Simulation summary

compound, symmetry, case, theory, remark, result
TiSi2 (titanium disilicide), "Cmcm, No. 63", "C49-type, a < c < b, sheared along [100] on (010), with the other five stress components relaxed", r2SCAN, past the first instability in r2SCAN, shortest interatomic distance d(Ti–Si) at the highest stress for pairs that were neighbours before straining 2.51 Å; longest Ti-Si distance at maximum stress among pairs that are neighbours in the undeformed lattice 3.22 Å; shortest Si–Si bond length at peak stress among bonds present in the unstrained crystal 2.42 Å; longest Si–Si bond length at peak stress (bonds as defined in the unstrained crystal) 2.54 Å
fluorite CoSi2 Σ3 (112)[1-10] symmetric tilt grain boundary with Ti replacing Co, -, solute concentration per unit boundary area: 0.96 nm⁻², r2SCAN, -, closest Ti-Si approach 2.42 Å; closest Ti-Co approach 2.66 Å; Bader-analysis charge state of the titanium solute (negative = electrons gained) 1.28 e; solute-induced expansion normal to the boundary (relative to the clean boundary) 0.01 Å